Computed values

Y2O3(0001) surface (R-3c, #167), 7.6 Å thick film; r2SCAN+rVV10; electron affinity: 1.05 eV; vs measured: Y2O3 (Ia-3): electron affinity 1.84 eV
ordered Ga0.75Al0.25As (P-42m, #111), Fe substituting for Ga (Fe_Ga) (site 2 of 2), (001)-oriented, in-plane biaxial strain of -1.2%, 1 of 12 sites doped; MS2 (remark: doubtful: it includes the strain energy of another functional's geometry); substitution energy: 1.85 eV
B3BiAsSb (P3m1), Se substituting for As, 1 in 4; PBEsol+D3(BJ) (remark: doubtful: it includes the strain energy of another functional's geometry); substitution energy: 1.24 eV
InAlCTe (R3m); PBEsol; lattice constant a: 3.858 Å; lattice constant c: 20.48 Å